Task: estimate the PBEsol result for SiGe7 (P-4m2) (-1% uniaxial strain along [110]).
Answer: average volume per atom 22.3 A^3/atom